Task: estimate the r2SCAN result for a Ga atom (bonded to 5 O; 3.79 Å from the defect) at an O vacancy with one H 2.3 Å away (charge -1; as H on metal; the missing O was bonded to 2 In and 1 Zn; the metals nearest to the vacant site are In at 1.6 Å, In at 1.8 Å, Zn at 2.3 Å, Zn at 2.8 Å and Zn at 3.3 Å) in amorphous In-Ga-Zn oxide (In:Ga:Zn = 2:1:2) (remark: not checked against measurements; a learned potential made the glass; metals trap two of the electrons, and in HSE06 such forms are almost never as stable as charge +1; without the cell's charged background, about 0.2 eV higher per unit of positive charge; with the core hole its sign may differ).
Answer: initial-state ΔBE(Ga 1s) vs. the Ga mean in the defect-free film 0.06 eV and ΔEB(Ga 1s, initial state) with respect to the same site in the defect-free cell -0.08 eV

Q: What does r2SCAN give for a Ga atom (with a share of the trapped electrons; neighbours O at 1.89, 1.92 and 1.96 Å; nearest metal Ga at 2.63 Å; 1.49 Å from the defect) at an O vacancy (charge 0; the missing O was bonded to 2 Ga and 1 Zn; nearest metals Ga at 1.5 Å, Ga at 1.6 Å, Zn at 2.3 Å, Zn at 3.3 Å and Ga at 3.6 Å) in Ga-Zn-O in the amorphous phase (Ga:Zn at. ratio 1:1) (remark: not checked against measurements; a learned potential made the glass; with the core hole its sign may differ)?
A: The initial-state ΔBE(Ga 1s) vs. the Ga mean in the defect-free film is 0.36 eV and the ΔEB(Ga 1s, initial state) with respect to the same site in the defect-free cell is 0.30 eV.

Q: What does r2SCAN give for a Ga atom (with a share of the trapped electrons; neighbours O at 1.81, 1.88 and 1.89 Å; nearest metal Zn at 2.70 Å; 3.35 Å from the defect) at interstitial H (charge -1; as a hydroxyl; nearest metals Zn at 2.2 Å, Zn at 2.4 Å, Zn at 2.5 Å, In at 3.0 Å and In at 3.1 Å) in amorphous oxide with a metal composition of In:Ga:Zn = 3:2:1 (remark: not checked against measurements; a learned potential made the glass; the structure isn't a minimum in HSE06; it may ionize in a larger cell; metals trap two of the electrons, and in HSE06 such forms are almost never as stable as charge +1; without the cell's charged background, about 0.2 eV higher per unit of positive charge; with the core hole its sign may differ)?
A: The initial-state ΔBE(Ga 1s) vs. the Ga mean in the defect-free film is 0.14 eV and the ΔEB(Ga 1s, initial state) with respect to the same site in the defect-free cell is 0.67 eV.

Q: What does r2SCAN give for a Ga atom (bonded to 4 O; 2.67 Å from the defect) at interstitial H (charge -1; as a hydroxyl; nearest metals Zn at 2.6 Å, Zn at 2.6 Å, Zn at 2.6 Å, Ga at 2.7 Å and Zn at 2.7 Å) in amorphous oxide with a metal composition of In:Ga:Zn = 1:3:6 (remark: not checked against measurements; a learned potential made the glass; metals trap two of the electrons, and in HSE06 such forms are almost never as stable as charge +1; includes a lasting rearrangement of the glass; without the cell's charged background, about 0.2 eV higher per unit of positive charge; with the core hole its sign may differ)?
A: The initial-state ΔBE(Ga 1s) vs. the Ga mean in the defect-free film is 0.18 eV and the ΔEB(Ga 1s, initial state) with respect to the same site in the defect-free cell is -0.01 eV.

Task: estimate the r2SCAN result for a Ga atom (bonded to 4 O; 2.78 Å from the defect) at an O vacancy with one H 2.5 Å away (charge -1; as H on metal; the missing O was bonded to 2 In and 2 Zn; the metals nearest to the vacant site are In at 1.7 Å, Zn at 1.8 Å, In at 2.1 Å, Zn at 2.3 Å and Ga at 3.4 Å) in low-density a-InGaZnO4 model with ρ = 5.24 g·cm⁻³ (remark: not checked against measurements; a learned potential made the glass; it may ionize in a larger cell; metals trap two of the electrons, and in HSE06 such forms are almost never as stable as charge +1; without the cell's charged background, about 0.2 eV higher per unit of positive charge; with the core hole its sign may differ).
Answer: initial-state ΔBE(Ga 1s) vs. the Ga mean in the defect-free film 0.02 eV and ΔEB(Ga 1s, initial state) with respect to the same site in the defect-free cell 0.11 eV

Q: What does r2SCAN give for a Ga atom (bonded to 4 O; 3.28 Å from the defect) at an O vacancy holding two H (charge 0; as two H on metals; the missing O was bonded to 2 Ga and 1 Zn; nearest metals Ga at 1.7 Å, Ga at 1.9 Å, Zn at 2.0 Å, Zn at 3.0 Å and Ga at 3.1 Å) in Ga-Zn-O in the amorphous phase (Ga:Zn at. ratio 2:1) (remark: not checked against measurements; a learned potential made the glass; with the core hole its sign may differ)?
A: The initial-state ΔBE(Ga 1s) vs. the Ga mean in the defect-free film is -0.43 eV and the ΔEB(Ga 1s, initial state) with respect to the same site in the defect-free cell is -0.08 eV.

Q: What does r2SCAN give for a Ga atom (bonded to 4 O; 3.90 Å from the defect) at interstitial H (charge +1; as a hydroxyl; nearest metals Ga at 2.5 Å, Ga at 2.6 Å, Ga at 2.8 Å, Ga at 2.9 Å and In at 3.1 Å) in amorphous In-Ga oxide (In:Ga = 1:2) (remark: not checked against measurements; a learned potential made the glass; includes a lasting rearrangement of the glass; without the cell's charged background, about 0.2 eV higher per unit of positive charge; with the core hole its sign may differ)?
A: The initial-state ΔBE(Ga 1s) vs. the Ga mean in the defect-free film is 0.00 eV and the ΔEB(Ga 1s, initial state) with respect to the same site in the defect-free cell is -0.14 eV.

Task: estimate the r2SCAN result for a Ga atom (bonded to 4 O; 3.24 Å from the defect) at interstitial H (charge -1; as H on metal; nearest metals Ga at 1.6 Å, Zn at 1.9 Å, Ga at 3.0 Å, Ga at 3.2 Å and Ga at 3.2 Å) in Ga-Zn-O in the amorphous phase (Ga:Zn at. ratio 5:1) (remark: not checked against measurements; a learned potential made the glass; usually not the lowest form at this charge; without the cell's charged background, about 0.2 eV higher per unit of positive charge; with the core hole its sign may differ).
Answer: initial-state ΔBE(Ga 1s) vs. the Ga mean in the defect-free film 0.08 eV and ΔEB(Ga 1s, initial state) with respect to the same site in the defect-free cell 0.06 eV

Task: estimate the r2SCAN result for a Ga atom (bonded to 5 O; 3.64 Å from the defect) (the higher in shift of 2 such) at interstitial H (charge +1; as a hydroxyl; nearest metals Ga at 2.4 Å, Ga at 2.4 Å, Ga at 2.8 Å, Zn at 2.9 Å and Ga at 3.0 Å) in amorphous oxide with a metal composition of In:Ga:Zn = 1:4:1 (remark: not checked against measurements; a learned potential made the glass; without the cell's charged background, about 0.2 eV higher per unit of positive charge; with the core hole its sign may differ).
Answer: initial-state ΔBE(Ga 1s) vs. the Ga mean in the defect-free film -0.17 eV and ΔEB(Ga 1s, initial state) with respect to the same site in the defect-free cell -0.03 eV

Task: estimate the r2SCAN result for a Ga atom (bonded to 4 O; 3.84 Å from the defect) at an O vacancy (charge +2; the missing O was bonded to 1 In, 2 Ga and 1 Zn; nearest metals In at 1.9 Å, Ga at 2.2 Å, Zn at 2.2 Å, Ga at 2.3 Å and Zn at 2.9 Å) in amorphous oxide with a metal composition of In:Ga:Zn = 2:1:1 (remark: not checked against measurements; a learned potential made the glass; without the cell's charged background, about 0.2 eV higher per unit of positive charge; with the core hole its sign may differ).
Answer: initial-state ΔBE(Ga 1s) vs. the Ga mean in the defect-free film 0.04 eV and ΔEB(Ga 1s, initial state) with respect to the same site in the defect-free cell 0.24 eV

Task: estimate the r2SCAN result for a Ga atom (bonded to 4 O; to 5 O without the defect; 2.81 Å from the defect) at interstitial H (charge -1; as H on metal; nearest metals Ga at 1.5 Å, Ga at 2.6 Å, Ga at 2.8 Å, Ga at 3.4 Å and Zn at 3.4 Å) in amorphous In-Ga-Zn oxide (In:Ga:Zn = 1:2:1) (remark: not checked against measurements; a learned potential made the glass; usually not the lowest form at this charge; includes a lasting rearrangement of the glass; without the cell's charged background, about 0.2 eV higher per unit of positive charge; with the core hole its sign may differ).
Answer: initial-state ΔBE(Ga 1s) vs. the Ga mean in the defect-free film 0.23 eV and ΔEB(Ga 1s, initial state) with respect to the same site in the defect-free cell 0.31 eV

Q: What does r2SCAN give for a Ga atom (bonded to 4 O; 3.19 Å from the defect) at interstitial H (charge -1; as a hydroxyl; nearest metals Ga at 2.4 Å, Ga at 2.4 Å, Ga at 2.5 Å, Ga at 3.0 Å and Ga at 3.2 Å) in amorphous-phase Ga2O3 (remark: not checked against measurements; a learned potential made the glass; metals trap two of the electrons; without the cell's charged background, about 0.2 eV higher per unit of positive charge; with the core hole its sign may differ)?
A: The initial-state ΔBE(Ga 1s) vs. the Ga mean in the defect-free film is -0.16 eV and the ΔEB(Ga 1s, initial state) with respect to the same site in the defect-free cell is -0.23 eV.

Task: estimate the r2SCAN result for a Ga atom (bonded to 5 O; 2.42 Å from the defect) at interstitial H (charge -1; as a hydroxyl; nearest metals In at 2.4 Å, Ga at 2.4 Å, Ga at 2.5 Å, Ga at 2.8 Å and Ga at 3.1 Å) in In-Ga-O in the amorphous phase (In:Ga at. ratio 1:1) (remark: not checked against measurements; a learned potential made the glass; it may ionize in a larger cell; metals trap two of the electrons, and in HSE06 such forms are almost never as stable as charge +1; without the cell's charged background, about 0.2 eV higher per unit of positive charge; with the core hole its sign may differ).
Answer: initial-state ΔBE(Ga 1s) vs. the Ga mean in the defect-free film 0.01 eV and ΔEB(Ga 1s, initial state) with respect to the same site in the defect-free cell 0.23 eV

Task: estimate the r2SCAN result for a Ga atom (bonded to 5 O; 2.97 Å from the defect) at an O vacancy with one H 6.0 Å away (charge -1; as H on metal; the missing O was bonded to 1 In and 2 Ga; the metals nearest to the vacant site are In at 2.0 Å, Zn at 2.3 Å, Ga at 2.5 Å, Ga at 3.0 Å and In at 3.1 Å) in amorphous In-Ga-Zn oxide (In:Ga:Zn = 2:3:1) (remark: not checked against measurements; a learned potential made the glass; it may ionize in a larger cell; metals trap two of the electrons, and in HSE06 such forms are almost never as stable as charge +1; without the cell's charged background, about 0.2 eV higher per unit of positive charge; with the core hole its sign may differ).
Answer: initial-state ΔBE(Ga 1s) vs. the Ga mean in the defect-free film -0.13 eV and ΔEB(Ga 1s, initial state) with respect to the same site in the defect-free cell -0.07 eV

Q: What does r2SCAN give for a Ga atom (bonded to 4 O; 2.37 Å from the defect) at an O vacancy (charge 0; the missing O was bonded to 2 Ga and 1 Zn; nearest metals Zn at 1.5 Å, Ga at 1.9 Å, Ga at 2.4 Å, Zn at 3.2 Å and Zn at 3.4 Å) in Ga-Zn-O in the amorphous phase (Ga:Zn at. ratio 1:2) (remark: not checked against measurements; a learned potential made the glass; with the core hole its sign may differ)?
A: The initial-state ΔBE(Ga 1s) vs. the Ga mean in the defect-free film is 0.57 eV and the ΔEB(Ga 1s, initial state) with respect to the same site in the defect-free cell is 0.09 eV.

Task: estimate the r2SCAN result for a Ga atom (neighbours O at 1.83, 1.83, 1.85 and 1.95 Å; nearest metal Ga at 2.95 Å; 2.27 Å from the defect) at interstitial H (charge +1; as a hydroxyl; nearest metals Ga at 2.3 Å, Zn at 2.4 Å, Zn at 2.5 Å, Zn at 2.7 Å and Ga at 2.9 Å) in amorphous In-Ga-Zn oxide (In:Ga:Zn = 1:3:2) (remark: not checked against measurements; a learned potential made the glass; includes a lasting rearrangement of the glass; without the cell's charged background, about 0.2 eV higher per unit of positive charge; with the core hole its sign may differ).
Answer: initial-state ΔBE(Ga 1s) vs. the Ga mean in the defect-free film 0.58 eV and ΔEB(Ga 1s, initial state) with respect to the same site in the defect-free cell 0.36 eV

Task: estimate the r2SCAN result for a Ga atom (bonded to 5 O; to 4 O without the defect; 2.76 Å from the defect) at an O vacancy (charge +2; the missing O was bonded to 3 Ga; nearest metals Ga at 1.9 Å, Ga at 2.2 Å, Ga at 2.8 Å, Ga at 3.0 Å and Ga at 3.3 Å) in In-Ga-O in the amorphous phase (In:Ga at. ratio 1:5) (remark: not checked against measurements; a learned potential made the glass; includes a lasting rearrangement of the glass; without the cell's charged background, about 0.2 eV higher per unit of positive charge; with the core hole its sign may differ).
Answer: initial-state ΔBE(Ga 1s) vs. the Ga mean in the defect-free film 0.05 eV and ΔEB(Ga 1s, initial state) with respect to the same site in the defect-free cell 0.07 eV

Q: What does r2SCAN give for a Ga atom (bonded to 4 O; to 5 O without the defect; 2.17 Å from the defect) at an O vacancy (charge +2; the missing O was bonded to 2 In and 1 Ga; nearest metals Ga at 2.2 Å, In at 2.3 Å, In at 2.4 Å, Zn at 3.0 Å and In at 3.0 Å) in amorphous In-Ga-Zn oxide (In:Ga:Zn = 4:1:1) (remark: not checked against measurements; a learned potential made the glass; includes a lasting rearrangement of the glass; without the cell's charged background, about 0.2 eV higher per unit of positive charge; with the core hole its sign may differ)?
A: The initial-state ΔBE(Ga 1s) vs. the Ga mean in the defect-free film is -0.21 eV and the ΔEB(Ga 1s, initial state) with respect to the same site in the defect-free cell is 0.07 eV.

Task: estimate the r2SCAN result for a Ga atom (with a share of the trapped electrons; neighbours O at 1.91, 1.91 and 2.01 Å; nearest metal In at 2.86 Å; 1.44 Å from the defect) at an O vacancy with one H 2.9 Å away (charge -1; as H on metal; the missing O was bonded to 2 In, 1 Ga and 1 Zn; the metals nearest to the vacant site are Ga at 1.4 Å, In at 2.0 Å, In at 2.2 Å, Zn at 2.4 Å and Ga at 3.2 Å) in amorphous In-Ga-Zn oxide (In:Ga:Zn = 3:1:1) (remark: not checked against measurements; a learned potential made the glass; the structure isn't a minimum in HSE06; it may ionize in a larger cell; metals trap two of the electrons, and in HSE06 such forms are almost never as stable as charge +1; without the cell's charged background, about 0.2 eV higher per unit of positive charge; with the core hole its sign may differ).
Answer: initial-state ΔBE(Ga 1s) vs. the Ga mean in the defect-free film 0.18 eV and ΔEB(Ga 1s, initial state) with respect to the same site in the defect-free cell 0.00 eV

Task: estimate the r2SCAN result for a Ga atom (bonded to 4 O; 3.57 Å from the defect) at an O vacancy with one H 2.5 Å away (charge -1; as H on metal; the missing O was bonded to 2 In, 1 Ga and 1 Zn; the metals nearest to the vacant site are In at 1.8 Å, In at 1.9 Å, In at 2.7 Å, In at 3.3 Å and Ga at 3.6 Å) in amorphous In-Ga-Zn oxide (In:Ga:Zn = 5:1:3) (remark: not checked against measurements; a learned potential made the glass; it may ionize in a larger cell; metals trap two of the electrons, and in HSE06 such forms are almost never as stable as charge +1; without the cell's charged background, about 0.2 eV higher per unit of positive charge; with the core hole its sign may differ).
Answer: initial-state ΔBE(Ga 1s) vs. the Ga mean in the defect-free film -0.22 eV and ΔEB(Ga 1s, initial state) with respect to the same site in the defect-free cell -0.08 eV